Calculations on Ca3 Y1 Zn4 (Amm2) with r2SCAN, quasi-harmonic to first order yield a mean linear thermal expansion coefficient at 300 K from r2SCAN of 18.0 ppm/°C, a r2SCAN-calculated mean Grüneisen constant at 300 K of 1.26 and a thermal pressure coefficient αK_T at 300 K calculated with r²SCAN of 2.05 MPa/K.
With r2SCAN, quasi-harmonic to first order, we obtain for beta-CdP2 a mean linear thermal expansion coefficient at 300 K from r2SCAN of 6.8 ppm/°C, a r²SCAN mean coefficient of linear thermal expansion (CLTE) between 300 and 1000 K of 7.6 ppm/°C, a r2SCAN-calculated mean Grüneisen constant at 300 K of 0.80, a thermal pressure coefficient αK_T at 300 K calculated with r²SCAN of 1.23 MPa/K, a r2SCAN lattice thermal expansion coefficient (1/a)(da/dT) at 300 K of 7.3 ppm/°C and a r2SCAN lattice thermal expansion coefficient (1/b)(db/dT) at 300 K of 7.3 ppm/°C.
Experimentally, N1 Ti1 (Fm-3m) has a linear thermal expansion coefficient of 9.35 10⁻⁶/K (cubic). With r2SCAN, quasi-harmonic to first order, we obtain for N1 Ti1 a mean linear thermal expansion coefficient at 300 K from r2SCAN of 7.0 ppm/°C, a r²SCAN mean coefficient of linear thermal expansion (CLTE) between 300 and 1000 K of 8.63 ppm/°C, a r2SCAN-calculated mean Grüneisen constant at 300 K of 1.85 and a thermal pressure coefficient αK_T at 300 K calculated with r²SCAN of 6.02 MPa/K.
With r2SCAN, quasi-harmonic to first order, we obtain for Ca1 Pd2 Sc1 (P4/mmm) a mean linear thermal expansion coefficient at 300 K from r2SCAN of 15.6 ppm/°C, a r²SCAN mean coefficient of linear thermal expansion (CLTE) between 300 and 1000 K of 16.1 ppm/°C, a r2SCAN-calculated mean Grüneisen constant at 300 K of 1.772 and a thermal pressure coefficient αK_T at 300 K calculated with r²SCAN of 3.61 MPa/K.
With r2SCAN, quasi-harmonic to first order, we obtain for B4 La2 Rh4 Ru1 (Fmmm) a mean linear thermal expansion coefficient at 300 K from r2SCAN of 7.6 ppm/°C, a r²SCAN mean coefficient of linear thermal expansion (CLTE) between 300 and 1000 K of 8.5 ppm/°C, a r2SCAN-calculated mean Grüneisen constant at 300 K of 1.73 and a thermal pressure coefficient αK_T at 300 K calculated with r²SCAN of 4.22 MPa/K.
With r2SCAN, quasi-harmonic to first order, we obtain for AlTi3N2 (P63/mmc) a mean linear thermal expansion coefficient at 300 K from r2SCAN of 7.5 ppm/°C, a r²SCAN mean coefficient of linear thermal expansion (CLTE) between 300 and 1000 K of 8.9 ppm/°C, a r2SCAN-calculated mean Grüneisen constant at 300 K of 1.53 and a thermal pressure coefficient αK_T at 300 K calculated with r²SCAN of 4.18 MPa/K.
Calculations on Co2 Sc1 Sn2 (Pmmn) with r2SCAN, quasi-harmonic to first order yield a mean linear thermal expansion coefficient at 300 K from r2SCAN of 12.5 ppm/°C, a r²SCAN mean coefficient of linear thermal expansion (CLTE) between 300 and 1000 K of 13.0 ppm/°C, a r2SCAN-calculated mean Grüneisen constant at 300 K of 1.62 and a thermal pressure coefficient αK_T at 300 K calculated with r²SCAN of 3.63 MPa/K.
With r2SCAN, quasi-harmonic to first order, we obtain for Ge1 Li4 O4 (Cmcm) a mean linear thermal expansion coefficient at 300 K from r2SCAN of 14.5 ppm/°C, a r²SCAN mean coefficient of linear thermal expansion (CLTE) between 300 and 1000 K of 18.4 ppm/°C, a r2SCAN-calculated mean Grüneisen constant at 300 K of 1.22 and a thermal pressure coefficient αK_T at 300 K calculated with r²SCAN of 3.69 MPa/K.